Computed values

Task: estimate the hybrid DFT (HSE06) result for B2IrRuSc (space group I-4m2, No. 119).
Answer: elastic constant C33 94.99 GPa, elastic constant C44 67.66 GPa, ν_VRH 0.235, longitudinal sound velocity vl (polycrystalline) 4.937 km s⁻¹, vt (polycrystal) 2.906 km s⁻¹ and Debye temperature from elastic constants 416.9 K

Task: estimate the SevenNet-l3i5 (machine-learned potential) result for AlB4Mn3 (space group Pmmm, No. 47) (+2% equibiaxial strain in (001), other strain components zero) (remark: doubtful: it relaxed to a cell whose proportions differ from the given one's by over 8%).
Answer: total energy per atom referenced to zero strain 10.03 meV/atom and mean in-plane normal stress in the tension-positive convention 8.935 GPa

Task: estimate the SevenNet-0 (machine-learned potential) result for CuGa2PSe2 (space group I-4m2, No. 119).
Answer: elastic constant C44 29.99 GPa, ν_VRH 0.345, longitudinal sound velocity vl (polycrystalline) 4.437 km s⁻¹, vt (polycrystal) 2.156 km s⁻¹ and Debye temperature from elastic constants 257.7 K

Q: What does PBE0-1/3 give for Hg3STe3Zn (space group R3m, No. 160)?
A: The calculated energy gap is 1.05 eV.

Q: What does DFT (r2SCAN) give for AlGaLa4Ru4 (space group C2, No. 5)?
A: The atomic volume is 22.2 Å^3/atom.

Task: estimate the PET-OMat-S (machine-learned potential) result for Fe2Mn3Pd4 (space group C2/m, No. 12) (remark: not the ground state).
Answer: bulk modulus K 66 GPa

Task: estimate the AM05 result for AlMn2Zn (space group P4/mmm, No. 123).
Answer: calculated energy gap 0.00 eV

Task: estimate the r²SCAN+rVV10 result for Mn2Ti3AlS8 (space group R-3m).
Answer: formation enthalpy -1.46 eV atom⁻¹

Task: estimate the DFT-LDA result for As2CaLaPd2 (space group P-3m1, No. 164).
Answer: calculated energy gap 0.00 eV

Task: estimate the DFT (r2SCAN) result for SnGeS4 (space group P-42c) (remark: without LO-TO splitting).
Answer: highest optical phonon frequency at Γ 406 1/cm

Q: What does hybrid DFT (HSE06) give for Cu4Mg3Sn (space group I4/mmm, No. 139) (in the Mg3Cu4Al lattice)?
A: The density of electronic states g(E) within roughly 0.2 eV on either side of the Fermi level is 0.190 states/eV per atom.

Task: estimate the DFT (r2SCAN) result for Be3CdSe2Te2 (space group R3m, No. 160).
Answer: calculated energy gap 2.30 eV

Task: estimate the DFT-LDA result for PtS (space group P42/mmc) (+1.5% biaxial strain in the (001) plane) (remark: without LO-TO splitting).
Answer: highest optical phonon frequency at Γ 491 1/cm

Q: What does DFT (PBEsol) give for Al3As6BGa2 (space group Cm, No. 8) ((010) in-plane biaxial strain of -1.2%)?
A: The electron effective mass m* is 0.27 m0.

Q: What does r²SCAN+rVV10 give for Br6Pb2Sr (space group R-3m, No. 166)?
A: The electron effective mass m* is 0.47 m0.

Task: estimate the DFT (r2SCAN) result for TaPd6Zn (space group P4/mmm) (at 12 GPa).
Answer: atomic volume 14.1 Å^3/atom

Task: estimate the r²SCAN+D4 result for C11H17NS3 (space group P1) (remark: doubtful).
Answer: electron effective mass m* 5.73 m0

Q: What does DFT-LDA give for BeMgSe2 (space group I-42d, No. 122)?
A: The hole effective mass (harmonic mean over directions) is 0.503 m0.

Task: estimate the WC result for Hg2Mg3Te5 (space group R3m, No. 160).
Answer: atomic volume 34.3 Å^3/atom

Q: What does DFT-LDA give for At2Ca (space group P-3m1, No. 164) ((0001) in-plane biaxial strain of +2%)?
A: The calculated smallest direct gap is 2.713 eV.

Task: estimate the DFT (PBEsol) result for K4Pt2SeTe3 (space group Cm, No. 8) ((100) in-plane biaxial strain of +1.6%).
Answer: atomic volume 31.1 Å^3/atom

Q: What does DFT (r2SCAN) give for HgTa2O6 (space group P42/mnm) (+3% biaxial strain in the (001) plane, other dimensions held)?
A: The total energy per atom referenced to zero strain is 26.47 meV/atom and the mean in-plane normal stress in the tension-positive convention is 10.70 GPa.

Task: estimate the hybrid DFT (HSE06) result for AsAt3P2Sr6 (space group C2/m, No. 12) (under uniaxial strain of +2% in the [100] direction, other dimensions fixed).
Answer: calculated smallest direct gap 2.171 eV

Task: estimate the r²SCAN+rVV10 result for AgCu (space group R-3m, No. 166) (+0.75% axial strain in the [0001] direction).
Answer: density of electronic states g(E) within roughly 0.2 eV on either side of the Fermi level 0.273 states/eV per atom and mean Fermi velocity ⟨vF⟩ 12.82 10⁵ m/s